First-principles data

A Mo-on-vanadium substitution (Mo(V)) in monoclinic strontium vanadium oxide Sr2V2O7 (space group C2/m) was studied in DD-RSH-CAM, where its transition level above valence band (+1/0) equals 4.89 eV and its transition level below conduction band (+1/0) equals 2.17 eV.
C on N's site next to a vacancy of B in BN (space group F-43m) was studied in DFT-HSE06 (remark: C_N–v_B can rearrange into a lower defect), where its net spin moment (charge 0) equals 2 μB, its net spin moment (charge -1) equals 1 μB and its net spin moment (charge -2) equals 0 μB.
The (110) surface of Ca3Mo2O7 (space group Cc) (ending in O (out of CaO) over Ca (out of CaO) and MoO3, from the bulk band edges) was studied in DFT-HSE06, where its electron affinity equals 2.25 eV.
Within DD-RSH-CAM, interstitial P in anatase TiO2 (space group I41/amd) is found to have a transition level above valence band (+5/+4) of 3.78 eV and a transition level below conduction band (+5/+4) of 0.87 eV.
The (0 0 1) face of triclinic ZnIn2TeSe3 (space group P1) (outermost layer half a plane of In, subsurface 2 Se and, on the other side, outermost layer half a plane of In, subsurface Te) was studied in r2SCAN+rVV10, where its mean surface energy equals 0.73 J/m², its empty surface states below conduction bottom equals 0.33 eV and its mean tensile surface stress averaged over directions equals 0.5 N/m.
Within DFT-HSE06, interstitial O in Ga2O3 (space group Pbcn) is found to have a transition level above valence band (+2/0) of 1.21 eV, a transition level below conduction band (+2/0) of 3.09 eV, a transition level above valence band (0/-2) of 3.44 eV and a transition level below conduction band (0/-2) of 0.86 eV.
Within r2SCAN with HSE06 band edges, a N-on-O substitution (N(O)) in orthorhombic Lu3B5O12 (space group Pmna) (site 4g at 0.25 0.66 0.25) (remark: further charges may be stable) is found to have a zero phonon line (electron capture at charge 0) of 5.13 eV, a relaxation energy (electron capture at charge 0) of 1.05 eV, a mean phonon energy (electron capture at charge 0) of 103 meV, a lower bound on the Huang Rhys factor (electron capture at charge 0) of 10.2, a classical barrier to nonradiative capture (electron capture at charge 0) of 3.93 eV and an emission peak if radiative (electron capture at charge 0) of 4.07 eV.
Within r2SCAN with HSE06 band edges, a Ba vacancy (V(Ba)) in rhombohedral barium scandium oxide Ba3Sc4O9 (space group R-3m) (site 6c at 0 0 0.42) is found to have a transition level above valence band (-1/-2) of 0.69 eV and a transition level below conduction band (-1/-2) of 4.26 eV.
Within DFT-HSE06, Si on Mg's site in Mg2SiSe4 (space group Pnma) (site 4a at 0 0 0) is found to have a transition level above valence band (+2/+1) of 0.98 eV, a transition level below conduction band (+2/+1) of 2.08 eV, a transition level above valence band (+1/0) of 1.23 eV and a transition level below conduction band (+1/0) of 1.84 eV.
Within r2SCAN with HSE06 band edges, a Mn-on-Sn substitution (Mn(Sn)) in trigonal BiSnSbO6 (space group P-31c) (remark: further charges may be stable) is found to have a unpaired electrons (charge 0) of 3, a unpaired electrons (charge -1) of 4 and a unpaired electrons (charge -2) of 5.
Within r2SCAN with HSE06 band edges, a N vacancy (V(N)) in tetragonal magnesium zirconium nitride MgZrN2 (space group I41/amd) (remark: further charges may be stable) is found to have a unpaired electrons (charge +3) of 0.00, a unpaired electrons (charge +2) of 1 and a unpaired electrons (charge +1) of 0.00.
Within DFT-HSE06, a random alloy of Al1.5Sc0.5O3 (space group R-3c) is found to have a theoretical band gap of 6.57 eV.
The (0 1 0) face of orthorhombic Hf-Ti-Mn compound HfTi2Mn (space group Immm) (outermost layer HfTi2Mn, subsurface HfTi2Mn) was studied in DFT-r2SCAN, where its outer atoms move out from slab middle (Hf) equals -0.12 Å, its outer atoms move out from slab middle (Mn) equals -0.33 Å and its outer atoms move out from slab middle (Ti) equals 0.03 Å.
A S-on-Cl substitution (S(Cl)) in monoclinic ICl3 (space group P21/c) (site 4e at 0.29 0.08 0.32, in equilibrium with the phases into which the crystal would decompose) was studied in r2SCAN+rVV10 with HSE06 band edges, where its formation energy with Fermi level in mid gap equals 2.78 eV.
Within DFT-r2SCAN, a neutral B vacancy (V(B)) in tetragonal Cu2InBS4 (space group I-4) (B-rich) is found to have a unrelaxed formation energy of 2.86 eV.
Mn on Zn's site in spinel ZnIn2O4 (space group Fd-3m) was studied in r2SCAN with HSE06 band edges (remark: further charges may be stable; Its formation energy is below zero at every Fermi level, so either the crystal takes up this defect in bulk, or a competing phase that would limit it isn't listed), where its unpaired electrons (charge +3) equals 2, its unpaired electrons (charge +2) equals 3, its unpaired electrons (charge +1) equals 4 and its unpaired electrons (charge 0) equals 5.
A random alloy of In3Te3Se (space group R-3m) was studied in r2SCAN+rVV10, where its formation energy equals -0.46 eV/atom.
The (0 0 1) face of YAP (YAlO3) (outermost layer 2 O, subsurface O) was studied in DFT-r2SCAN, where its surface energy equals 1.81 J/m2.
A F-on-Se substitution (F(Se)) in monoclinic YScO2Se (space group P21/m) was studied in r2SCAN with HSE06 band edges, where its unpaired electrons (charge +1) equals 0.00, its unpaired electrons (charge 0) equals 1 and its unpaired electrons (charge -1) equals 0.00.
monoclinic Ba-Sr-Pt compound BaSrPt (space group C2/m) was studied in r2SCAN+rVV10, where its volume equals 41.3 Å³/atom.
Within r2SCAN with HSE06 band edges, a Mg-on-Dy substitution (Mg(Dy)) in monoclinic Dy(IO3)3 (space group P21/c) (remark: further charges may be stable) is found to have a unpaired electrons outside 4f shells (charge 0) of 1 and a unpaired electrons outside 4f shells (charge -1) of 0.00.
Within DFT-HSE06, diffusion of interstitial P in gallium antimonide GaSb (q = +1) is found to have a migration barrier (in all three dimensions) of 0.71 eV.
The (100) surface of Heusler Cu2TiIn (space group Fm-3m) (ending in half a plane of Cu over TiIn) was studied in DFT-r2SCAN, where its tensile surface stress averaged over directions equals 1.7 N/m.
An Al-on-Si substitution (Al(Si)) in hexagonal K2ZrSi3O9 (space group P63/m) was studied in r2SCAN with HSE06 band edges (remark: further charges may be stable), where its emission width at 300 K (electron capture at charge 0) equals 0.84 eV.